First-principles data

Formula & Space group & Theory & Modulus of rigidity [GPa] & Elastic modulus (E) [GPa] \\
\hline
CaRh2O4 & Pnma & r²SCAN & 88 & 230 \\
Al7O3(PO4)5 & P1 & r²SCAN & 29 & 71 \\
Ag2MgGeS4 & Pc & r²SCAN & 16 & 45 \\
TbInF4 & Cm & r²SCAN & 19 & 48 \\
Mg7SiN6 & Ibam & r²SCAN & 90 & 220 \\
Nb6SiSb & Pm-3 & r²SCAN & 75 & 198 \\
ThIrSn & P-62m & LDA & 65 & 170 \\
Sc3HfN4 & P63/mmc & r²SCAN & 170 & 408 \\
BiSc6Se5 & C2/m & r²SCAN & 44 & 112 \\
Sc3Os3Ge2B & Pnma & r²SCAN & 73 & 192 \\
CuCmO2 & R-3m & r2SCAN+U & 28 & 77 \\
MoO3 & R3c & r2SCAN+U & 27 & 64 \\